When Zr4AuGeC2 (P-6m2) is calculated with DFT (r2SCAN), the electric field gradient (EFG) Vzz at carbon nuclei is 0.05 ×10²¹ V/m².
We ran DFT (r2SCAN) on the 193Ir Mössbauer effect in CrFe2Ir (I4/mmm) and found that its Ir quadrupole splitting is -2.37 mm/s, its electric field gradient (EFG) Vzz at iridium nuclei is -15.4 ×10²¹ V/m² and its electric field gradient asymmetry η at the iridium nucleus is 0.00.
We ran DFT (r2SCAN) on Hf2AuGa2 (P4/mbm) and found that its hull distance is 13 meV per atom.
When Li3Ca2IrO6 (C2/m) is calculated with DFT (r2SCAN), the electric field gradient (EFG) Vzz at iridium nuclei is 19.8 ×10²¹ V/m² and the electric field gradient asymmetry η at the iridium nucleus is 0.23.
We ran DFT (r2SCAN) on BaAuAlSn2 (I4mm) and found that its electric field gradient (EFG) Vzz at gold nuclei is -10.2 ×10²¹ V/m² and its electric field gradient asymmetry η at the gold nucleus is 0.00.
We ran DFT (r2SCAN) on the 197Au Mössbauer effect in LaPtAuCd2 (I4mm) and found that its Au quadrupole splitting is -3.13 mm/s, its electric field gradient (EFG) Vzz at gold nuclei is -29.5 ×10²¹ V/m² and its electric field gradient asymmetry η at the gold nucleus is 0.00.
Measurements on Mn2GeO4 (orthorhombic, Pnma) find a Curie-Weiss temperature of -162 K. We ran DFT (r2SCAN) on Mn2GeO4 (Imma) and found that its Curie–Weiss θ is -388 K.
When the 197Au Mössbauer effect in Hf4Pd15Au (P4/mmm) is calculated with DFT (r2SCAN), the Au quadrupole splitting is 0.34 mm/s, the electric field gradient (EFG) Vzz at gold nuclei is 3.18 ×10²¹ V/m² and the electric field gradient asymmetry η at the gold nucleus is 0.00.
We ran r2SCAN+U with HSE06's shift on a-Si24.9Al7Mg4.3La2.7O45.8N15.3 (remark: a learned potential made the glass) and found that its computed band gap energy by the Tauc method is 5.320 eV and its refractive index at 633 nm is 1.720.
We ran r2SCAN with HSE06 band edges on interstitial Ti in Ca2TiO4 (Pnma) (remark: further charges may be stable) and found that its zero-phonon energy for electron capture at a centre of charge +4 is 3.37 eV, its reorganization energy for electron capture by the q = +4 defect is 1.03 eV, its mean phonon energy Eph for capture of an electron by the +4 charge state is 69 meV, its lower bound on the electron–phonon coupling strength (Huang–Rhys S) for electron capture at defect charge +4 is 15.0, its classical ΔEb for nonradiative electron capture at charge +4 is 1.33 eV and its vertical emission energy for radiative electron capture by the +4 state is 2.34 eV.
We ran r2SCAN with HSE06 band edges on a Sn dopant on a Bi site (Sn_Bi) in tetragonal scheelite BiVO4 and found that its crossing-point barrier for nonradiative multiphonon hole capture by the center in charge state -1 is 0.38 eV.
When Ge on Zn's site in Cu2ZnGeTe4 (I-4) is calculated with hybrid DFT (HSE06) (remark: further charges may be stable), the charge-state transition level (2+/+) referenced to the VBM is 0.18 eV, the charge-state transition level (2+/+) under the CBM is 0.37 eV, the charge-state transition level (+/0) referenced to the VBM is 0.46 eV and the charge-state transition level (+/0) under the CBM is 0.09 eV.
When Ca5LaN4 (C2/m) is calculated with DFT (r2SCAN), the computed VBM–CBM gap is 0.14 eV.
When Rh2CrSn (I4/mmm) is calculated with r2SCAN + spin-orbit coupling, the m_orb(Cr) for M ∥ c is 0.004 μB and the Cr orbital moment for magnetization along the a axis is 0.016 μB.
When the Al0.8Be0.2O1.4/4H-SiC heterojunction is calculated with r2SCAN with hybrid band edges (remark: a learned potential made the glass; this method failed a lab check: barrier for electrons), the conduction band offset (Al0.8Be0.2O1.4 minus 4H-SiC) is 1.076 eV.
When Y2MgIr2 (C2/c) is calculated with DFT (r2SCAN), the electric field gradient (EFG) Vzz at iridium nuclei is -31.0 ×10²¹ V/m², the electric field gradient asymmetry η at the iridium nucleus is 0.21, the Ir quadrupolar coupling constant CQ (absolute value) is 611 MHz and the highest Ir NQR frequency is 308 MHz.